Calculated properties

| Compound | Symmetry | System | Method | Result | measured |
|---|---|---|---|---|---|
| LiCa2AlSn2 | Pmc21 | - | DFT (PBE) | net spin moment 0.0 μB per atom | - |
| Co$_{2}$Sc$_{7}$Te$_{2}$ | #44 | NSP calculation | DFT (r2SCAN) | compression modulus 79 GPa | - |
| GaLiMgNi$_{3}$ | #186 | NSP calculation | r2SCAN+rVV10 | formation energy -0.2 eV atom⁻¹ | - |
| F$_{4}$MnRb | #12 | - | DFT (PBE) | max. atomic moment 3.10 μ_B; spontaneous magnetization 0.39 T; energy change from FM to the most stable non-FM ordering 5 meV per magnetic atom | F4MnRb (P21/c): ordered moment = 2.47 μB (for Mn, low temperature, neutron diffraction) |
| Ir$_{2}$LiTm | #225 | - | DFT (PBE) | formation energy -0.4 eV atom⁻¹ | - |
| InO$_{5}$YZr | #9 | - | DFT (r2SCAN) | calculated smallest valence-to-conduction band separation at the same k-point 3.83 eV | - |
| LiBeBN2 | P42/m | - | DFT (PBE) | density ρ 1.99 g/cm3; energy above the convex hull of competing phases 195 meV per atom; cohesion energy 5.26 eV atom⁻¹ | - |
| half-Heusler MgAuSn | F-43m | - | DFT (r2SCAN) | density ρ 8.46 g/cm3; energy above the convex hull of competing phases -66 meV per atom; cohesion energy 3.27 eV atom⁻¹; N(E$_{F}$) 0.33 per eV per atom | - |